First-principles data

orthorhombic Li3AuS2 in Ibam by r2SCAN shifted to the HSE06 gap -> refractive index at long wavelengths 2.30, electronic permittivity 5.31, refractive index at 589 nm 2.43, birefringence at long wavelengths 0.018, birefringence at 589 nm 0.044, Abbe number 13
tetragonal indium arsenate (InAsO4) in I4_1/amd by r2SCAN shifted to the HSE06 gap -> refractive index at long wavelengths 1.86, electronic permittivity 3.48, refractive index at 589 nm 1.90, birefringence at long wavelengths 0.108, birefringence at 589 nm 0.112, Abbe number 39